First-principles data

We ran r2SCAN+rVV10 on Cl2I4Rb2Tc (C2/m) and found that its valence-band separation E_v1 − E_v2 within the VBM spin channel is 0.25 eV.
We ran r2SCAN+rVV10 on GeSeTe (P1) and found that its electron effective mass m* is 0.85 m_e.
We ran r2SCAN shifted to the HSE06 gap on CuO12P3Th2 (C2/c) and found that its zero-frequency electronic refractive index is 1.74, its high-frequency relative permittivity is 3.02, its n(589 nm) is 1.76, its long-wavelength birefringence is 0.017, its 589 nm birefringence is 0.016 and its V_d is 52.
When AlTa14 (P4_2/mnm) is calculated with r2SCAN, the mean Bader atomic volume of tantalum is 18.5 Å³ and the mean Bader atomic volume of aluminum is 13.5 Å³.
When As3MnRh4Sr2 (P-4m2) is calculated with r2SCAN, the shortest Rh–As distance is 2.46 Å, the shortest Mn–Rh distance is 2.50 Å and the shortest Sr–As distance is 3.23 Å.
When Cu3InNi2 (P6/mmm) is calculated with r2SCAN, the mean Bader atomic volume of nickel is 12.3 Å³, the mean Bader atomic volume of copper is 12.4 Å³ and the mean Bader atomic volume of indium is 17.5 Å³.
We ran r2SCAN on Mn2N6Pu3 (I4/mmm) and found that its shortest Mn–N distance is 1.86 Å and its shortest Pu–N distance is 2.28 Å.
We ran r2SCAN on PdPtSr6 (R-3) and found that its unscreened free-electron (Drude) plasma energy is 2.08 eV, its lowest plasmon energy ħω_pl is 5.21 eV, its plasmonic figure of merit −ε′/ε″ at 633 nm is 1.1, its solar-weighted absorptance of an optically thick sample is 40 %, its luminous transmittance of a 10 nm thick film is 58 % and its width of the energy range where the principal components of Re ε differ in sign is 0.00 eV.
When NiO24P6V3 (P1) is calculated with r2SCAN+U, the electron effective mass in a direction tilted 2 degrees from the c axis is 1.0 m_e and the electron effective mass at 2° from the a axis is 1.3 m_e.
When Ba2Ag5Sn3 (Ibam) is calculated with r2SCAN, the tin 5p occupation number per atom is 3.5 and the occupied Sn 5p band center relative to the Fermi level is -2.10 eV.
When FeSbY4 (C2/c) is calculated with r2SCAN, the formation enthalpy is -0.39 eV/atom.
We ran r2SCAN on La2MgTiO6 (C2/m) and found that its shortest Ti–O distance is 1.95 Å, its shortest Mg–O distance is 2.05 Å and its shortest La–O distance is 2.37 Å.
We ran r2SCAN on Al3Mg3PtSn2 (P-62m) and found that its ε_2^inter(3 eV) is 24 and its ε_2^inter(5 eV) is 6.0.
We ran r2SCAN on AsIrZr (Imm2) and found that its electric field gradient V_zz at As is 2.41 ×10²¹ V/m², its As quadrupolar asymmetry parameter η_Q is 0.46, its unsigned quadrupole coupling constant (QCC) of As is 18.1 MHz and its highest pure quadrupole resonance frequency of arsenic is 9.39 MHz.
We ran r2SCAN on As2MnRh (P-3m1) (remark: metallic, and in good metals electrons carry most of the heat) and found that its ratio of bulk modulus to shear modulus is 2.29, its longitudinal sound velocity v_L is 4.79 km/s, its transverse acoustic velocity is 2.51 km/s, its mean acoustic wave velocity is 2.81 km/s, its θ_Debye is 325 K and its lower limit of lattice thermal conductivity is 0.82 W/(m K).
We ran r2SCAN+rVV10 on Br2I2K2Sr (C2/m) and found that its average volume per atom is 37.5 A^3/atom.